compound  symmetry  case  functional  remark  result
zincblende BN  -  interstitial H  r2SCAN with HSE06 band edges  a charge may not be stable; not checked against measurements  no-phonon line energy for hole trapping by the defect in charge state 0 3.92 eV; relaxation energy for hole capture in charge state 0 0.66 eV; ⟨ħω⟩ (h⁺ capture, initial q = 0) 223 meV; classical barrier ΔE_b for non-radiative hole capture in the 0 charge state 3.99 eV; PL FWHM (300 K, hole capture, initial charge 0) 0.91 eV
process HF + Ge(OH)(SiH3)3 → GeF(OH)(SiH3)2 + SiH4 in the aqueous phase  -  1 M undissociated species in pure water, implicit solvent only  DLPNO-CCSD(T)/CBS//B3LYP-D4 plus ωB97M-V/SMD solvation  checked against only a few measurements; the continuum hydrates HF too weakly  Gibbs free energy change for the reaction at 25 °C -46.0 kJ/mol
OH-terminated amorphous SiO2 (4.1 OH nm⁻²)  -  band of the O-H stretch of hydrogen-bonded OH bonded to Si (2 modes per cell) at the reacting site after the step O-H* + Si(nPr)(OMe)3 → O-Si(nPr)(OMe)2* + MeOH, supercell cross-section 1.5 nm²  DFT-PBEsol  such values missed their lab check in r2SCAN+rVV10; one small patch, and a learned potential made the glass; the product may have lower forms  intensity-weighted average harmonic wavenumber 3203 cm⁻¹
rocksalt-structured AlN with substitutional Sc at a cation fraction of 4.17%  -  zero pressure, one Al46Sc2N48 SQS  DFT-PBEsol  the same calculation in r2SCAN+rVV10 missed its lab check  total energy difference with respect to the wurtzite phase 186.0 meV per formula unit
alpha-Si3N4  P31c  Sn on Si's site, on the 6c site with 4 N neighbours at a mean 1.74 Å, with the pure elements as reservoirs  hybrid DFT (HSE06)  not checked against measurements  formation energy for E_F in the middle of the band gap 4.36 eV; energetically most favorable charge state, Fermi level halfway between VBM and CBM 0.00 e; formation energy in the 0 charge state with the Fermi level at the valence band maximum 4.36 eV; formation energy in the -2 charge state with the Fermi level at the valence band maximum 13.36 eV
Ca-doped SrTiO3 perovskite (4 Ca replacing Sr per 8 f.u.)  -  one special quasirandom structure, (110) film biaxially strained by -2%, Pm phase, pseudocubic a ≤ b  r2SCAN+rVV10  not checked against measurements; the perovskite cell's tilts and polarity may come from its cation order; for one orientation of the dopants  mean interoctahedral B–X–B bond angle 160.6 degrees; greatest deviation of any interaxial angle from 90° 2.0 degrees
Hf0.5Zr0.5O2:(Gd,F) in the polar Pca2₁ phase, 6.25% cation-site Gd and 3.12% anion-site F  -  zero stress, single Hf15Zr15Gd2O62F2 SQS, homogeneous polarization switching via the tetragonal phase  DFT-PBEsol  the same calculation in r2SCAN+rVV10 missed its lab check; real films switch at far lower fields  intrinsic switching field from the maximum slope of the energy path, forward 12.0 MV/cm; theoretical intrinsic coercivity from the steepest slope of the polarization-reversal path, backward 11.4 MV/cm
gas-phase dissociative electron attachment e⁻ + AlCpH → AlCp + H⁻  -  -  B2GP-PLYP-D3(BJ)//ωB97X-D3(BJ)  not checked against measurements  minimum energy thermochemically required for the reaction at 0 K 0.60 eV
ordered Hf0.5Zr0.5O2  Pc  interstitial H, ordered alloy, lowest-energy configuration for each charge state  hybrid DFT (HSE06)  not checked against measurements  minimum eigenvalue of the elastic dipole tensor P(q = +1), electron chemical potential at the VBM (positive for a defect that expands the host) -1.8 eV; elastic dipole tensor, middle principal component, q = +1, E_F at VBM, positive if the defect expands the lattice 3.3 eV; largest elastic dipole eigenvalue at charge +1, Fermi energy at the valence-band maximum (positive if the lattice expands) 5.5 eV
aqueous Si-Br scission on post-halogen-etch Si (SiH2(SiH3)-Br cluster) with F⁻ as the attacking species  -  3 added explicit waters, c(etchant) = 1 mol/L, along the associative path  ωB97M-V/C-PCM//B3LYP-D4  this method missed its lab check; the change with temperature is unreliable; rough, as its top isn't a saddle  log10 of the Eyring rate constant per bond (s⁻¹) at 80 °C and 1 M etchant 6.3
dissociation of adsorbed BF into B* and F* on Mo(321) at a B precoverage of 23.4 nm⁻²  -  cell cross-section 1.11 nm^2  rev-vdW-DF2  not checked against measurements; the surface itself rearranges; the layer rearranges into a lower form than its reference; the layer has a lower arrangement that the search missed  ΔE_rxn (species adsorbed separately) 0.52 eV
InGaZnO4  P2/m  Mn replacing Ga, Ga and Zn ordered in rows, charge +1, spin 3/2, about Cs symmetry, nucleus: O with 1 Mn at 1.85 Å, 1 Ga at 1.90 Å and 1 Zn at 2.07 Å, 1.85 Å from the atom with the most spin, mean of 2 alike  DD-PBE0 on HSE06 geometries  -  isotropic ¹⁷O hyperfine constant A_iso -10.6 MHz; anisotropic ¹⁷O hyperfine coupling constant b (A∥ = a + 2b) 4.54 MHz; ¹⁷O quadrupolar coupling constant C_Q 5.81 MHz; atomic spin population (Voronoi partitioning) 0.038 electrons
gas-phase reaction Cr(CO)5(OH2) → Cr(CO)5 + H2O  -  -  a collision-limit estimate on r2SCAN-D4//PBE0-D3(BJ)  not checked against measurements; a structure keeps a stray imaginary mode  log10(k∞,max/s⁻¹) at 200 °C 7.9; log10(k∞,max/s⁻¹) at 300 °C 9.4; log10(k∞,max/s⁻¹) at 400 °C 10.4
one Al atom on free-standing monolayer GaSe with one Se vacancy in the upper face  -  -  HSE06+rVV10 on r2SCAN+rVV10 geometries  not checked against measurements; may not be converged; a lower state that displaces an atom of the sheet isn't counted  through-plane migration barrier across the sheet from the deepest site 2.54 eV
isolated Al atom on suspended defect-free single-layer 2H-WSe2, strained 6% biaxially in tension  -  -  r2SCAN+rVV10  this method missed its lab check  E_bind at the most favourable binding site, free-atom reference, positive when bound 2.78 eV; penetration transition-state energy vs. free atom -0.58 eV; energy at the most stable site relative to bulk Al 0.95 eV; energy change on moving one Al atom from the bulk to the transition state for crossing the sheet 3.15 eV
the gas-phase ion-pair formation e⁻ + n-C3F7OCH3 → n-C3F7⁻ + OCH3⁺ (rearranged) + e⁻  -  parent molecule: heptafluoropropyl methyl ether  B2GP-PLYP-D3(BJ)//ωB97X-D3(BJ)  not checked against measurements  minimum energy thermochemically required for the reaction at 0 K 9.45 eV
wurtzite GaN with Li on 8.33% of the cation sites and Ta on 8.33% of the cation sites  -  stress-free, one quasi-random Ga40Li4Ta4N48 cell  DFT (r2SCAN)  not checked against measurements  electromechanical coupling coefficient k_t² 1.5 %
free-standing (100) slab of polar orthorhombic (Pca21) Hf0.5Zr0.5O2 with 6 cation layers  -  polar axis c, Hf and Zr in alternate planes, 1×2 cell, bare, doped with 1 Ge for Hf per 51 Å² cell, dopants in the outermost cation layer at the face with the lower vacuum level before doping  one-shot HSE06 on r2SCAN+rVV10 orbitals and geometries  the same calculation in r2SCAN+rVV10 missed its lab check; the doped film is only metastable; includes the doped film's leaving its phase with the dopants in the middle  segregation energy from the film's middle (negative if favorable) -0.584 eV per Ge
wz-GaN:Zn,Hf with 8.33% Zn and 8.33% Hf as percentages of all cation sites  -  unstressed single-domain crystal, disorder represented by a single Ga40Zn4Hf4N48 quasirandom cell  DFT (LDA)  not checked against measurements  piezoelectric tensor element e33 1.22 C/m²; piezoelectric tensor element e31 -0.53 C/m²; piezoelectric tensor element e15 -0.30 C/m²; effective piezoelectric stress coefficient e31,f of a clamped film -0.94 C/m²
layered hexagonal AlN alloyed with B (20.8% of the cation sublattice), flat layers imposed  -  zero pressure, one Al38B10N48 SQS  DFT-PBEsol  not checked against measurements  lattice parameter a 3.111 Å; c lattice parameter 4.466 Å
gaseous ZrHF3  -  name: trifluorohydridozirconium  ωB97M-V//ωB97X-D3(BJ)  -  Zr 4d contribution to the orbital occupied by the extra electron at the optimized anion geometry 70 %; Zr 5s contribution to the orbital occupied by the extra electron at the optimized anion geometry 19 %; F 2p contribution to the orbital occupied by the extra electron at the optimized anion geometry 5 %; proportion of the added electron's orbital lying outside the occupied shells of the free atoms at the optimized anion geometry 4 %; √⟨r²⟩ of the excess-electron orbital at the anion's equilibrium structure 1.7 Å
the gas-phase dissociative electron attachment e⁻ + Mg(NH2)(OtBu) → Mg(OtBu)⁻ + NH2  -  -  B2GP-PLYP-D3(BJ)//ωB97X-D3(BJ)  not checked against measurements  minimum energy thermochemically required for the reaction at 0 K 2.34 eV
clean InP(110) surface after uptake of 10.9 F atoms/nm²  -  removal of one surface atom as InF3(g), 1.47 nm^2 surface supercell  r2SCAN+rVV10  not checked against measurements; a rebuilt layer, which a real surface needn't reach; an upper bound  ΔE_removal at the most favorable site found, with any ligands drawn from the surface 4.62 eV
W  Im-3m  nitrogen interstitial at a 71° mixed dislocation with Burgers vector b = 1/2⟨111⟩, 1/2⟨111⟩(110) slip system, dislocation line along ⟨111⟩, one defect every 8.2 Å along the dislocation  DFT-PBEsol  -  shortest interatomic distance to N in the bulk crystal 1.92 Å; Löwdin charge of N in the bulk -0.62 e
2H-MoS2  -  pair made of interstitial H and N replacing S, 2H polytype, at the measured lattice, charge 0, atom: Mo with 1 N at 2.09 Å and 5 S at 2.40 to 2.41 Å, 2.1 Å from the defect  r2SCAN ΔSCF  such values missed their lab check, which had only other elements  ΔBE(Mo 3d) vs. defect-free bulk 0.07 eV; Mo 3d BE shift due to initial-state effects, relative to the perfect lattice 0.06 eV; screening contribution to the Mo 3d binding-energy shift with respect to the pristine crystal 0.01 eV
reactant complex of the gas-phase ligand exchange MoH2Cp2 + AlCl3 → MoH2CpCl + AlCpCl2  -  spin-zero state  PW6B95-D3(BJ)//ωB97X-D3(BJ)  not checked against measurements  H − H(separated reactants) at 298 K -154.5 kJ/mol
reactant complex (RC) for the ligand-exchange reaction RuOF4 + AlCl3 → RuOClF3 + AlCl2F in the gas phase  -  spin-zero state  ωB97X-D3(BJ)  -  S_rel (298 K, 1 bar, separated reactants as zero) -149.2 J/(mol K); sum of Hirshfeld charges on the atoms of the first reactant 0.27 e
bare Ru(0001) surface  -  reaction RuO4 → RuO3* + O* at a full inhibitor layer of trimethylamine (bound by NMe3 → C3H8N* + ½ H2; 3.2 per nm²), less one molecule per cell,, simulation cell cross-section 1.57 nm²  optB88-vdW//r2SCAN+rVV10  not checked against measurements; an unconfirmed saddle  E_TS relative to the separated reactants -4.73 eV; transition-state energy difference between the inhibited and uninhibited surfaces (inhibited − uninhibited, each at its best site) -0.17 eV
wz-AlN:Zn,Ti with 8.33% Zn and 8.33% Ti as percentages of all cation sites  -  (0001) film, +3% biaxial strain, one Al40Zn4Ti4N48 SQS  r2SCAN+rVV10  the same calculation in HSE06 missed its lab check  calculated band-gap energy (counting any defect levels) 1.90 eV
an isolated pair of neutral S and Au atoms  -  lowest electronic state found, relative to the separate atoms  scalar-relativistic LDA  not checked against measurements  pair interaction energy at an interatomic distance of 0.7 Å 584.6 eV; pair interaction energy at an interatomic distance of 0.8 Å 352.6 eV; pair interaction energy at an interatomic distance of 0.9 Å 213.6 eV; pair interaction energy at an interatomic distance of 1 Å 130.2 eV; pair interaction energy at an interatomic distance of 1.1 Å 79.79 eV; pair interaction energy at an interatomic distance of 1.2 Å 48.82 eV
MoC  P-6m2  interstitial Al (Al_i) diffusion  DFT (r2SCAN)  not checked against measurements  migration energy in the (001) plane 2.13 eV; upper bound on the migration barrier for three-dimensional diffusion 4.78 eV; solution energy at the highest saddle point, relative to bulk Al 7.64 eV
amorphous In-Ga-Zn oxide (In:Ga:Zn = 1:2:1)  -  O atom (neighbours Ga at 1.82 Å (which has 4 O), In at 2.06 Å (4 O), In at 2.24 Å (5 O); 3.21 Å from the defect) at an O vacancy (charge +2; the missing O was bonded to 2 Ga and 1 Zn; nearest metals Zn at 2.1 Å, Ga at 2.7 Å, Ga at 2.9 Å, Ga at 3.3 Å and Ga at 3.3 Å)  r2SCAN with half a core hole  such values missed their lab check; a learned potential made the glass; includes a lasting rearrangement of the glass  O K-edge absorption onset shift relative to the same atom without the defect -0.47 eV; centre-of-gravity shift of the O K-edge absorption spectrum with respect to the same atom in the defect-free cell 0.39 eV